Formula; System; Functional; Remark; Result
amorphous SiO2 surface with OH at an areal density of 4.1 nm⁻²; "C atom (in a molecule with no bond to the surface; bonded to 3 H and C) of intact adsorbed BuNH2, coverage 0.69 per nm²"; HSE06 ΔSCF on r2SCAN+rVV10 geometries; "not checked against measurements; one small patch, and a learned potential made the glass; the surface is metastable, as it has a lower form"; core-level C 1s binding-energy shift (relative to C bonded to 3 H and C in gaseous BuNH2) -1.09 eV
(0001) face of ruthenium with 25% of its hcp hollows filled by oxygen in a 2×2 superstructure; "C atom (bonded to 3 H and Si; C-Si 1.90 Å) of intact adsorbed SiMe4, coverage 0.99 per nm²"; r2SCAN ΔSCF on r2SCAN+rVV10 geometries; not checked against measurements; "core-level C 1s binding-energy shift (relative to C bonded to 3 H and Si in gaseous SiMe4, after adding the adsorbate-free surface's work function) -1.07 eV; initial-state part of the C 1s shift (relative to C bonded to 3 H and Si in gaseous SiMe4, after adding the adsorbate-free surface's work function) 1.49 eV; final-state (screening) part of the C 1s shift (relative to C bonded to 3 H and Si in gaseous SiMe4, after adding the adsorbate-free surface's work function) -2.56 eV"